Simulation summary

1. amorphous In2O3, In atom (bonded to 4 O; 3.78 Å from the defect) at interstitial H (charge -1; as H on metal; nearest metals In at 1.7 Å, In at 3.1 Å, In at 3.1 Å, In at 3.2 Å and In at 3.5 Å): LAK on r2SCAN geometries (remark: such values missed their lab check, which had only other elements; a learned potential made the glass; usually not the lowest form at this charge; includes a lasting rearrangement of the glass) indium-115 quadrupolar coupling C_Q 274 MHz
2. amorphous InGaO_x (In/Ga = 3/1), In atom (bonded to 6 O; 3.56 Å from the defect) at interstitial H (charge -1; as a hydroxyl; nearest metals In at 2.4 Å, In at 2.6 Å, In at 2.8 Å, In at 2.8 Å and In at 3.5 Å): LAK on r2SCAN geometries (remark: such values missed their lab check, which had only other elements; a learned potential made the glass; it may ionize in a larger cell; metals trap two of the electrons, and in HSE06 such forms are almost never as stable as charge +1; includes a lasting rearrangement of the glass) indium-115 quadrupolar coupling C_Q 169 MHz
3. amorphous InZnO_x (In/Zn = 2/1), In atom (bonded to 5 O at 2.06 to 2.21 Å), quenched structure 7, no defects: r2SCAN (remark: such values missed their lab check, which had only other elements; a learned potential made the glass; the sign means little, as η is near 1) indium-115 quadrupolar coupling C_Q -74 MHz, electric-field-gradient (EFG) asymmetry η 0.97
4. a-In–Ga–Zn–O with cation ratio In:Ga:Zn = 3:2:1, In atom (bonded to 6 O; 3.62 Å from the defect) (the lower in coupling of 2 such) at an O vacancy (charge 0; the missing O was bonded to 2 In and 1 Ga; nearest metals In at 1.7 Å, In at 1.9 Å, Ga at 2.6 Å, Ga at 3.1 Å and Ga at 3.4 Å): HSE06 on r2SCAN geometries (remark: such values missed their lab check, which had only other elements; a learned potential made the glass) indium-115 quadrupolar coupling C_Q -341 MHz
5. amorphous In-Ga-Zn oxide (In:Ga:Zn = 5:1:3), In atom (bonded to 5 O; 3.66 Å from the defect) at interstitial H (charge -1; as H on metal; nearest metals In at 1.8 Å, In at 1.9 Å, Zn at 2.7 Å, Zn at 3.4 Å and In at 3.4 Å): HSE06 on r2SCAN geometries (remark: such values missed their lab check, which had only other elements; a learned potential made the glass; usually not the lowest form at this charge; includes a lasting rearrangement of the glass) indium-115 quadrupolar coupling C_Q -194 MHz
6. amorphous InZnO_x (In/Zn = 5/1), In atom (bonded to 6 O; 3.89 Å from the defect) at an O vacancy holding one H (charge -1; as H on metal; the missing O was bonded to 3 In; nearest metals In at 1.7 Å, In at 1.9 Å, In at 2.3 Å, Zn at 3.0 Å and In at 3.8 Å): r2SCAN (remark: such values missed their lab check, which had only other elements; a learned potential made the glass; it may ionize in a larger cell; metals trap two of the electrons, and in HSE06 such forms are almost never as stable as charge +1) indium-115 quadrupolar coupling C_Q 323 MHz, electric-field-gradient (EFG) asymmetry η 0.49
7. a-In–Ga–Zn–O with cation ratio In:Ga:Zn = 2:3:1, In atom (bonded to 6 O; 2.66 Å from the defect) at interstitial H (charge +1; as a hydroxyl; nearest metals Ga at 2.6 Å, In at 2.7 Å, In at 2.7 Å, Zn at 3.2 Å and Ga at 3.2 Å): HSE06 on r2SCAN geometries (remark: such values missed their lab check, which had only other elements; a learned potential made the glass; includes a lasting rearrangement of the glass) indium-115 quadrupolar coupling C_Q 125 MHz
8. amorphous InGaO_x (In/Ga = 1/1), In atom (bonded to 5 O; 2.64 Å from the defect) at an O vacancy holding one H (charge -1; as H on metal; the missing O was bonded to 3 In and 1 Ga; nearest metals Ga at 1.9 Å, In at 2.4 Å, In at 2.6 Å, In at 2.7 Å and In at 3.1 Å): LAK on r2SCAN geometries (remark: such values missed their lab check, which had only other elements; a learned potential made the glass; it may ionize in a larger cell; metals trap two of the electrons, and in HSE06 such forms are almost never as stable as charge +1; includes a lasting rearrangement of the glass) indium-115 quadrupolar coupling C_Q 124 MHz
9. a-In–Ga–Zn–O with cation ratio In:Ga:Zn = 3:1:1, In atom (with a share of the trapped electrons; neighbours O at 2.13, 2.24, 2.25, 2.26 and 2.31 Å; nearest metal In at 2.89 Å; 2.47 Å from the defect) at an O vacancy holding one H (charge -1; as H on metal; the missing O was bonded to 4 In; nearest metals In at 2.1 Å, In at 2.1 Å, In at 2.5 Å, In at 2.6 Å and In at 2.8 Å): r2SCAN (remark: such values missed their lab check, which had only other elements; a learned potential made the glass; it may ionize in a larger cell; metals trap two of the electrons, and in HSE06 such forms are almost never as stable as charge +1) indium-115 quadrupolar coupling C_Q 177 MHz, electric-field-gradient (EFG) asymmetry η 0.29
10. a-In–Ga–Zn–O with cation ratio In:Ga:Zn = 5:1:6, In atom (neighbours O at 2.11, 2.16, 2.17 and 2.21 Å; H at 1.77 Å; nearest metal Zn at 2.98 Å; 1.77 Å from the defect) at an O vacancy holding two H (charge 0; as two H on metals; the missing O was bonded to 1 In and 2 Zn; nearest metals Zn at 1.9 Å, In at 2.1 Å, Zn at 2.1 Å, Zn at 2.8 Å and Zn at 3.0 Å): HSE06 on r2SCAN geometries (remark: such values missed their lab check, which had only other elements; a learned potential made the glass; includes a lasting rearrangement of the glass) indium-115 quadrupolar coupling C_Q 351 MHz, electric-field-gradient (EFG) asymmetry η 0.55
11. InGaZnO4 (amorphous, low density, 5.24 g/cm³), In atom (with a share of the trapped electrons; neighbours O at 2.10, 2.25, 2.26 and 2.30 Å; nearest metal In at 2.74 Å; 1.98 Å from the defect) at an O vacancy with one H 3.9 Å away (charge -1; as H on metal; the missing O was bonded to 2 In and 1 Ga; the metals nearest to the vacant site are In at 1.6 Å, In at 2.0 Å, In at 2.9 Å, In at 3.5 Å and Ga at 3.5 Å): HSE06 on r2SCAN geometries (remark: such values missed their lab check, which had only other elements; a learned potential made the glass; metals trap two of the electrons, and in HSE06 such forms are almost never as stable as charge +1) indium-115 quadrupolar coupling C_Q -401 MHz, electric-field-gradient (EFG) asymmetry η 0.33
12. amorphous In-Zn oxide (In:Zn = 1:1), In atom (bonded to 5 O; 2.72 Å from the defect) at interstitial H (charge +1; as a hydroxyl; nearest metals Zn at 2.5 Å, Zn at 2.5 Å, Zn at 2.5 Å, In at 2.7 Å and In at 2.8 Å): HSE06 on r2SCAN geometries (remark: such values missed their lab check, which had only other elements; a learned potential made the glass; includes a lasting rearrangement of the glass) indium-115 quadrupolar coupling C_Q 212 MHz
13. amorphous InZnO_x (In/Zn = 1/2), In atom (bonded to 5 O and 1 H; to 6 O without the defect; 2.04 Å from the defect) at an O vacancy holding one H (charge -1; as H on metal; the missing O was bonded to 3 In and 1 Zn; nearest metals In at 2.2 Å, In at 2.2 Å, Zn at 2.3 Å, In at 2.3 Å and In at 3.1 Å): HSE06 on r2SCAN geometries (remark: such values missed their lab check, which had only other elements; a learned potential made the glass; it may ionize in a larger cell; metals trap two of the electrons, and in HSE06 such forms are almost never as stable as charge +1) indium-115 quadrupolar coupling C_Q -298 MHz
14. amorphous InGaO_x (In/Ga = 2/1), In atom (bonded to 6 O at 2.14 to 2.32 Å), quenched structure 7, no defects: HSE06 on r2SCAN geometries (remark: such values missed their lab check, which had only other elements; a learned potential made the glass; the sign means little, as η is near 1) indium-115 quadrupolar coupling C_Q 141 MHz
15. a-In–Ga–Zn–O with cation ratio In:Ga:Zn = 10:1:1, In atom (bonded to 6 O at 2.06 to 2.61 Å), quenched structure 5, no defects: HSE06 on r2SCAN geometries (remark: such values missed their lab check, which had only other elements; a learned potential made the glass) indium-115 quadrupolar coupling C_Q 263 MHz
16. amorphous InGaO_x (In/Ga = 1/2), In atom (neighbours O at 2.07, 2.08, 2.09, 2.10 and 2.59 Å; nearest metal Ga at 3.14 Å; 2.73 Å from the defect) at interstitial H (charge +1; as a hydroxyl; nearest metals Ga at 2.3 Å, Ga at 2.7 Å, In at 2.7 Å, Ga at 2.8 Å and Ga at 2.9 Å): r2SCAN (remark: such values missed their lab check, which had only other elements; a learned potential made the glass; includes a lasting rearrangement of the glass; the sign means little, as η is near 1) indium-115 quadrupolar coupling C_Q -203 MHz, electric-field-gradient (EFG) asymmetry η 0.93
17. amorphous InZnO_x (In/Zn = 1/5), In atom (bonded to 5 O; to 6 O without the defect; 2.67 Å from the defect) at an O vacancy (charge +2; the missing O was bonded to 2 In and 2 Zn; nearest metals Zn at 2.3 Å, Zn at 2.4 Å, In at 2.4 Å, In at 2.7 Å and Zn at 2.9 Å): HSE06 on r2SCAN geometries (remark: such values missed their lab check, which had only other elements; a learned potential made the glass) indium-115 quadrupolar coupling C_Q 289 MHz
18. amorphous In-Ga-Zn oxide (In:Ga:Zn = 4:1:1), In atom (bonded to 5 O; to 6 O without the defect; 2.27 Å from the defect) at an O vacancy (charge 0; the missing O was bonded to 4 In; nearest metals In at 1.9 Å, In at 2.2 Å, In at 2.3 Å, In at 2.7 Å and In at 3.9 Å): HSE06 on r2SCAN geometries (remark: such values missed their lab check, which had only other elements; a learned potential made the glass) indium-115 quadrupolar coupling C_Q 356 MHz
19. a-In–Ga–Zn–O with cation ratio In:Ga:Zn = 1:2:1, In atom (bonded to 6 O; to 7 O without the defect; 3.67 Å from the defect) at interstitial H (charge -1; as H on metal; nearest metals Ga at 1.6 Å, Zn at 2.6 Å, Ga at 2.8 Å, Zn at 2.9 Å and In at 3.0 Å): r2SCAN (remark: such values missed their lab check, which had only other elements; a learned potential made the glass; usually not the lowest form at this charge; includes a lasting rearrangement of the glass; the sign means little, as η is near 1) indium-115 quadrupolar coupling C_Q 209 MHz, electric-field-gradient (EFG) asymmetry η 0.90
20. a-In–Ga–Zn–O with cation ratio In:Ga:Zn = 2:1:1, In atom (bonded to 5 O; 2.74 Å from the defect) at an O vacancy holding two H (charge 0; as two H on metals; the missing O was bonded to 3 In; nearest metals In at 1.9 Å, In at 2.1 Å, In at 2.3 Å, In at 3.1 Å and Ga at 3.4 Å): r2SCAN (remark: such values missed their lab check, which had only other elements; a learned potential made the glass) indium-115 quadrupolar coupling C_Q -225 MHz, electric-field-gradient (EFG) asymmetry η 0.77
21. a-In–Ga–Zn–O with cation ratio In:Ga:Zn = 2:1:3, In atom (bonded to 6 O; 3.62 Å from the defect) at interstitial H (charge -1; as a hydroxyl; nearest metals In at 2.3 Å, In at 2.5 Å, Zn at 2.5 Å, Zn at 2.6 Å and Zn at 2.7 Å): LAK on r2SCAN geometries (remark: such values missed their lab check, which had only other elements; a learned potential made the glass; metals trap two of the electrons, and in HSE06 such forms are almost never as stable as charge +1) indium-115 quadrupolar coupling C_Q 176 MHz